* amorphous In-Ga-Zn oxide (In:Ga:Zn = 10:1:1), In atom (bonded to 5 O at 2.09 to 2.21 Å), defect-free, quenched sample 7: r2SCAN with semicore states (remark: such values missed their lab check, which had only other elements; a learned potential made the glass; the sign means little, as η is near 1) quadrupole coupling C_Q of ¹¹⁵In 92 MHz
* non-crystalline In-Zn oxide of metal composition In:Zn = 1:2, In atom (bonded to 5 O at 2.08 to 2.20 Å), quenched structure 6, no defects: r2SCAN with semicore states (remark: such values missed their lab check, which had only other elements; a learned potential made the glass; the sign means little, as η is near 1) quadrupole coupling C_Q of ¹¹⁵In 198 MHz
* amorphous oxide with a metal composition of In:Ga:Zn = 2:3:1, In atom (bonded to 5 O and 1 H; to 6 O without the defect; 1.92 Å from the defect) at interstitial H (charge -1; as H on metal; nearest metals In at 1.9 Å, In at 1.9 Å, In at 2.8 Å, Ga at 3.0 Å and Ga at 3.1 Å): DFT-r2SCAN (remark: such values missed their lab check, which had only other elements; a learned potential made the glass; usually not the lowest form at this charge; includes a lasting rearrangement of the glass) quadrupole coupling C_Q of ¹¹⁵In 252 MHz, field-gradient asymmetry η 0.21
* non-crystalline In-Ga oxide of metal composition In:Ga = 1:5, In atom (bonded to 6 O; 3.99 Å from the defect) at an O vacancy holding one H (charge +1; as H on metal; the missing O was bonded to 1 In and 2 Ga; nearest metals Ga at 1.6 Å, Ga at 2.0 Å, In at 2.5 Å, Ga at 3.3 Å and Ga at 3.6 Å): HSE06 on r2SCAN geometries (remark: such values missed their lab check, which had only other elements; a learned potential made the glass; the sign means little, as η is near 1) quadrupole coupling C_Q of ¹¹⁵In 196 MHz
* non-crystalline In-Ga oxide of metal composition In:Ga = 3:1, In atom (with a share of the trapped electrons; neighbours O at 2.15, 2.17, 2.21 and 2.27 Å; nearest metal In at 3.02 Å; 1.74 Å from the defect) at an O vacancy holding one H (charge -1; as H on metal; the missing O was bonded to 4 In; nearest metals In at 1.7 Å, In at 2.3 Å, In at 2.4 Å, In at 2.7 Å and In at 3.2 Å): HSE06 on r2SCAN geometries (remark: such values missed their lab check, which had only other elements; a learned potential made the glass; it may ionize in a larger cell; metals trap two of the electrons, and in HSE06 such forms are almost never as stable as charge +1) quadrupole coupling C_Q of ¹¹⁵In -237 MHz, field-gradient asymmetry η 0.69
* amorphous oxide with a metal composition of In:Ga:Zn = 2:1:1, In atom (bonded to 5 O; to 6 O without the defect; 2.02 Å from the defect) at an O vacancy holding one H (charge -1; as H on metal; the missing O was bonded to 1 In, 1 Ga and 1 Zn; nearest metals Zn at 1.5 Å, Ga at 1.8 Å, In at 2.0 Å, Ga at 2.7 Å and Zn at 3.5 Å): DFT-r2SCAN (remark: such values missed their lab check, which had only other elements; a learned potential made the glass; the structure isn't a minimum in HSE06; it may ionize in a larger cell; metals trap two of the electrons, and in HSE06 such forms are almost never as stable as charge +1; the sign means little, as η is near 1) quadrupole coupling C_Q of ¹¹⁵In -216 MHz, field-gradient asymmetry η 0.98
* In2O3 (amorphous), In atom (with a share of the trapped electrons; neighbours O at 2.15, 2.24, 2.24 and 2.34 Å; nearest metal In at 3.10 Å; 3.28 Å from the defect) at interstitial H (charge -1; as a hydroxyl; nearest metals In at 2.5 Å, In at 2.6 Å, In at 2.6 Å, In at 2.7 Å and In at 3.0 Å): DFT-r2SCAN (remark: such values missed their lab check, which had only other elements; a learned potential made the glass; it may ionize in a larger cell; metals trap two of the electrons, and in HSE06 such forms are almost never as stable as charge +1; includes a lasting rearrangement of the glass) quadrupole coupling C_Q of ¹¹⁵In -211 MHz, field-gradient asymmetry η 0.38
* amorphous oxide with a metal composition of In:Ga:Zn = 5:1:3, In atom (bonded to 7 O at 2.18 to 2.57 Å), quenched structure 5, no defects: LAK on r2SCAN geometries (remark: such values missed their lab check, which had only other elements; a learned potential made the glass; the sign means little, as η is near 1) quadrupole coupling C_Q of ¹¹⁵In 131 MHz
* amorphous In-Zn oxide (In:Zn = 2:1), In atom (bonded to 6 O at 2.12 to 2.33 Å), defect-free, quenched sample 5: LAK on r2SCAN geometries (remark: such values missed their lab check, which had only other elements; a learned potential made the glass) quadrupole coupling C_Q of ¹¹⁵In -157 MHz
* amorphous oxide with a metal composition of In:Ga:Zn = 2:1:3, In atom (bonded to 5 O; to 6 O without the defect; 2.60 Å from the defect) at an O vacancy holding one H (charge -1; as H on metal; the missing O was bonded to 3 In; nearest metals In at 2.1 Å, In at 2.6 Å, In at 2.6 Å, Ga at 2.6 Å and Ga at 3.1 Å): HSE06 on r2SCAN geometries (remark: such values missed their lab check, which had only other elements; a learned potential made the glass; the structure isn't a minimum in HSE06; it may ionize in a larger cell; metals trap two of the electrons, and in HSE06 such forms are almost never as stable as charge +1) quadrupole coupling C_Q of ¹¹⁵In 296 MHz
* amorphous oxide with a metal composition of In:Ga:Zn = 1:4:1, In atom (bonded to 5 O; 3.67 Å from the defect) at an O vacancy holding one H (charge +1; as H on metal; the missing O was bonded to 3 Ga; nearest metals Ga at 1.8 Å, Ga at 2.0 Å, Ga at 2.5 Å, Ga at 3.4 Å and In at 3.6 Å): DFT-r2SCAN (remark: such values missed their lab check, which had only other elements; a learned potential made the glass) quadrupole coupling C_Q of ¹¹⁵In -304 MHz, field-gradient asymmetry η 0.41
* amorphous In-Ga oxide (In:Ga = 1:2), In atom (bonded to 5 O; to 6 O without the defect; 2.28 Å from the defect) at an O vacancy (charge +2; the missing O was bonded to 3 In and 1 Ga; nearest metals In at 2.3 Å, In at 2.3 Å, Ga at 2.5 Å, In at 2.9 Å and Ga at 3.6 Å): HSE06 on r2SCAN geometries (remark: such values missed their lab check, which had only other elements; a learned potential made the glass; includes a lasting rearrangement of the glass) quadrupole coupling C_Q of ¹¹⁵In 185 MHz
* amorphous oxide with a metal composition of In:Ga:Zn = 3:2:1, In atom (bonded to 6 O; to 5 O without the defect; 2.66 Å from the defect) at an O vacancy (charge 0; the missing O was bonded to 1 In and 2 Ga; nearest metals Ga at 1.5 Å, Ga at 1.7 Å, In at 2.7 Å, Ga at 3.3 Å and Zn at 3.6 Å): HSE06 on r2SCAN geometries (remark: such values missed their lab check, which had only other elements; a learned potential made the glass) quadrupole coupling C_Q of ¹¹⁵In 240 MHz
* non-crystalline In-Zn oxide of metal composition In:Zn = 1:1, In atom (bonded to 4 O; 3.84 Å from the defect) at an O vacancy with one H 2.0 Å away (charge -1; as H on metal; the missing O was bonded to 3 In and 1 Zn; the metals nearest to the vacant site are Zn at 1.5 Å, In at 2.0 Å, In at 2.3 Å, In at 2.8 Å and In at 3.0 Å): HSE06 on r2SCAN geometries (remark: such values missed their lab check, which had only other elements; a learned potential made the glass; it may ionize in a larger cell; metals trap two of the electrons, and in HSE06 such forms are almost never as stable as charge +1) quadrupole coupling C_Q of ¹¹⁵In 336 MHz
* amorphous oxide with a metal composition of In:Ga:Zn = 5:1:6, In atom (bonded to 6 O; 3.34 Å from the defect) at two interstitial H from a split H2 (charge 0; as one H on metal and a hydroxyl; the metals nearest to either H are Zn at 1.7 Å, Zn at 1.8 Å, In at 2.7 Å, Zn at 2.7 Å and Zn at 2.7 Å): DFT-r2SCAN (remark: such values missed their lab check, which had only other elements; a learned potential made the glass) quadrupole coupling C_Q of ¹¹⁵In 155 MHz, field-gradient asymmetry η 0.36
* amorphous oxide with a metal composition of In:Ga:Zn = 3:1:1, In atom (bonded to 6 O; to 5 O without the defect; 2.77 Å from the defect) at interstitial H (charge -1; as a hydroxyl; nearest metals Ga at 2.6 Å, Ga at 2.7 Å, In at 2.7 Å, In at 2.8 Å and In at 3.2 Å): HSE06 on r2SCAN geometries (remark: such values missed their lab check, which had only other elements; a learned potential made the glass; metals trap two of the electrons, and in HSE06 such forms are almost never as stable as charge +1; the sign means little, as η is near 1) quadrupole coupling C_Q of ¹¹⁵In -162 MHz
* non-crystalline In-Zn oxide of metal composition In:Zn = 5:1, In atom (bonded to 6 O at 2.06 to 2.63 Å), quenched structure 3, no defects: LAK on r2SCAN geometries (remark: such values missed their lab check, which had only other elements; a learned potential made the glass) quadrupole coupling C_Q of ¹¹⁵In 235 MHz
* amorphous oxide with a metal composition of In:Ga:Zn = 4:1:1, In atom (bonded to 5 O; 2.98 Å from the defect) at interstitial H (charge -1; as a hydroxyl; nearest metals In at 2.6 Å, In at 2.7 Å, In at 2.7 Å, In at 3.0 Å and In at 3.1 Å): LAK on r2SCAN geometries (remark: such values missed their lab check, which had only other elements; a learned potential made the glass; it may ionize in a larger cell; metals trap two of the electrons, and in HSE06 such forms are almost never as stable as charge +1) quadrupole coupling C_Q of ¹¹⁵In -173 MHz
* amorphous In-Ga oxide (In:Ga = 1:1), In atom (bonded to 5 O; 2.75 Å from the defect) at interstitial H (charge +1; as a hydroxyl; nearest metals Ga at 2.3 Å, Ga at 2.5 Å, In at 2.7 Å, In at 2.8 Å and Ga at 3.3 Å): HSE06 on r2SCAN geometries (remark: such values missed their lab check, which had only other elements; a learned potential made the glass; includes a lasting rearrangement of the glass) quadrupole coupling C_Q of ¹¹⁵In 135 MHz
* amorphous In-Ga oxide (In:Ga = 2:1), In atom (bonded to 6 O; 3.02 Å from the defect) at an O vacancy holding one H (charge -1; as H on metal; the missing O was bonded to 2 In and 1 Ga; nearest metals Ga at 1.5 Å, In at 2.0 Å, In at 2.6 Å, In at 3.2 Å and Ga at 3.2 Å): HSE06 on r2SCAN geometries (remark: such values missed their lab check, which had only other elements; a learned potential made the glass; it may ionize in a larger cell; metals trap two of the electrons, and in HSE06 such forms are almost never as stable as charge +1) quadrupole coupling C_Q of ¹¹⁵In 245 MHz
* amorphous In-Ga-Zn oxide (In:Ga:Zn = 2:1:2), In atom (bonded to 6 O at 2.04 to 2.33 Å), defect-free, quenched sample 5: r2SCAN with semicore states (remark: such values missed their lab check, which had only other elements; a learned potential made the glass) quadrupole coupling C_Q of ¹¹⁵In 183 MHz
* InGaZnO4 (amorphous), In atom (bonded to 6 O; 3.98 Å from the defect) at an O vacancy holding one H (charge -1; as H on metal; the missing O was bonded to 1 In, 2 Ga and 1 Zn; nearest metals Zn at 1.9 Å, Ga at 1.9 Å, In at 2.5 Å, Ga at 2.9 Å and Ga at 3.1 Å): HSE06 on r2SCAN geometries (remark: such values missed their lab check, which had only other elements; a learned potential made the glass; it may ionize in a larger cell; metals trap two of the electrons, and in HSE06 such forms are almost never as stable as charge +1; includes a lasting rearrangement of the glass) quadrupole coupling C_Q of ¹¹⁵In 176 MHz
* amorphous In-Ga-Zn oxide (In:Ga:Zn = 1:3:2), In atom (bonded to 5 O; 3.41 Å from the defect) at an O vacancy (charge 0; the missing O was bonded to 1 In and 2 Zn; nearest metals Zn at 1.8 Å, In at 1.8 Å, Zn at 1.8 Å, In at 3.4 Å and In at 3.4 Å): DFT-r2SCAN (remark: such values missed their lab check, which had only other elements; a learned potential made the glass) quadrupole coupling C_Q of ¹¹⁵In 264 MHz, field-gradient asymmetry η 0.34
* amorphous In-Zn oxide (In:Zn = 1:5), In atom (bonded to 6 O at 2.08 to 2.36 Å), defect-free, quenched sample 5: r2SCAN with semicore states (remark: such values missed their lab check, which had only other elements; a learned potential made the glass) quadrupole coupling C_Q of ¹¹⁵In 208 MHz